Simulation summary

formula, space group, theory, largest atomic magnetic moment [μB], μ_0M [T], E(lowest non-FM order) − E(FM) [meV per magnetic atom]
RuIn2SrO6, No. 62, DFT (r2SCAN), 1.17, 0.00, -2